RhCoVNb5 (space group Pmm2) was studied in r2SCAN, where its mean V–neighbor distance (14 nearest neighbors) equals 2.925 angstrom. Nb12VTaZr2 (space group Imm2) was studied in r2SCAN, where its mean V–neighbor distance (14 nearest neighbors) equals 3.042 angstrom.